DFT results

| crystal | space group | case | theory | result |
|---|---|---|---|---|
| Hf3Rh2PdGaAl2 | Amm2 | (010) surface, 18.6 Å film | r2SCAN | surface energy γ 2.4 J m-2 |
| (100)-oriented Ni₆SnTe₂ surface | I4mm, No. 107 | 5.6 Å film | PBEsol | work function Φ 4.6 eV |